Computed values

Within HSEsol, a (100)-cut slab of Zr2Ge (slab thickness of about 8 Å) is found to have a D(E) averaged from about 0.2 eV below to about 0.2 eV above EF of 0.903 states/eV per atom.